Computed values

r²SCAN+rVV10 run on Pt2Ni9Ge (space group I4/mmm), I4/mmm order with 67% unlike pairs finished: magnetic moment per atom = 0.54 Bohr magnetons per atom